{"compound": "Ba₃V₂O₆", "space_group": "I4/mmm", "method": "MACE-MPA-0 (machine-learned potential)", "lowest Γ-point phonon frequency excluding acoustic modes (imaginary reported as negative) [cm⁻¹]": 59.62}
{"compound": "GdAlH₆", "space_group": "R3̄m", "method": "SevenNet-l3i5 (machine-learned potential)", "elastic modulus C44 [GPa]": 27.48, "Poisson's ratio from the Hill-averaged bulk and shear moduli": 0.247, "aggregate compressional wave velocity VP [km/s]": 5.193, "polycrystalline transverse sound velocity [km/s]": 3.010, "elastic Debye temperature θD [K]": 485.2}
{"compound": "MnRu₂Ga", "space_group": "R3̄m", "system": "(101̄0) plane strained biaxially by +1.5%", "method": "HSE12s", "calculated Eg [eV]": 0.00}
{"compound": "MgSn₂Se₃", "space_group": "C2/m", "system": "atomic ordering with Imm2 symmetry", "method": "CAM-B3LYP", "calculated Eg [eV]": 2.81}
{"compound": "AgSbS", "space_group": "Pnma", "method": "SG4", "formation energy per atom [eV per atom]": -0.02}
{"compound": "Sc₃Pt₂Ag", "space_group": "P4/mmm", "method": "PBEsol", "elastic modulus C33 [GPa]": 165.4, "elastic modulus C44 [GPa]": 53.16, "Poisson's ratio from the Hill-averaged bulk and shear moduli": 0.339, "aggregate compressional wave velocity VP [km/s]": 4.326, "polycrystalline transverse sound velocity [km/s]": 2.135, "elastic Debye temperature θD [K]": 272.2}
{"compound": "HfFePd₆", "space_group": "P4/mmm", "system": "(001)-plane biaxial strain: -2.4%, cell clamped out of plane", "method": "rMS-RPBEl", "magnetization M [μ_B/atom]": 0.55}
{"compound": "La₂NiCuSi₄", "space_group": "Amm2", "system": "(001) plane strained biaxially by +2.4%", "method": "r2SCAN", "volume per atom [Å³/atom]": 18.8}
{"compound": "Li₂HgSiSSe₃", "space_group": "Cm", "system": "Cm chemical order, 50% hetero-pairs", "method": "r2SCAN", "volume per atom [Å³/atom]": 23.5}
{"compound": "TiSe₂", "space_group": "R3̄m", "method": "LDA", "density of electronic states g(E) within roughly 0.2 eV on either side of the Fermi level [states/eV per atom]": 0.312, "average Fermi velocity [10⁵ m/s]": 3.730}
{"compound": "ordered Lu₂In₀.₅Ga₀.₅N", "space_group": "P6̄m2", "method": "HSE06", "elastic modulus C33 [GPa]": 200.5, "elastic modulus C44 [GPa]": 70.01, "Poisson's ratio from the Hill-averaged bulk and shear moduli": 0.221, "aggregate compressional wave velocity VP [km/s]": 4.434, "polycrystalline transverse sound velocity [km/s]": 2.655, "elastic Debye temperature θD [K]": 328.1}
{"compound": "1T-SiTe₂", "system": "uniaxial strain ε = +2.4% along [11̄00]", "method": "rVV10", "calculated Eg [eV]": 0.00}